- low-density a-InGaZnO4 (ρ = 4.75 g/cm³), 96 O atoms, defect-free, melt-quenched sample 4: r²SCAN (remark: such values missed their lab check; a learned potential made the glass) absolute oxygen-17 quadrupolar coupling C_Q averaged over all oxygen atoms 4.33 MHz, average absolute nuclear quadrupole coupling constant (C_Q) of ¹⁷O for the 73 sites with 3-fold metal coordination 4.84 MHz, average absolute nuclear quadrupole coupling constant (C_Q) of ¹⁷O for the 22 sites with 4-fold metal coordination 2.56 MHz